Simulation summary

With PBEsol, we obtain for TaNb2C3 [Immm] an average volume per atom of 11.0 Å3/atom.